Computed values

r²SCAN+rVV10 run on C₁₆H₁₅N₃ (P-1, No. 2) finished: 2p orbital population per C atom (occupied states) = 2.8, occupied C 2p band center relative to the valence band maximum = -5.21 eV, 1s orbital population per H atom (occupied states) = 0.7, occupied H 1s band center relative to the valence band maximum = -5.69 eV, 2p orbital population per N atom (occupied states) = 3.3, occupied N 2p band center relative to the valence band maximum = -4.76 eV
r²SCAN+rVV10 run on ReTeSCl₄ (I-4, No. 82) finished: 5d orbital population per Re atom (occupied states) = 5.5, occupied Re 5d band center relative to the valence band maximum = -2.93 eV, 5s orbital population per Te atom (occupied states) = 1.9, occupied Te 5s band center relative to the valence band maximum = -10.63 eV, 5p orbital population per Te atom (occupied states) = 3.1, 3p orbital population per S atom (occupied states) = 4.1